First-principles data

At the r²SCAN+rVV10 level, Amm2 BaTiO3(100) on Cmc21 Rb2Se3(010) shows an interface separation energy of 0.864 J m-2 and a shortest interatomic distance across the interface of 2.68 Å.
At the r²SCAN+rVV10 level, hexagonal ThNi₂(0001)/hexagonal Hf₅Ge₃(0001) shows an interface separation energy of 4.80 J m-2, a shortest interatomic distance across the interface of 2.32 Å and a contact potential across the interface of 1.53 eV.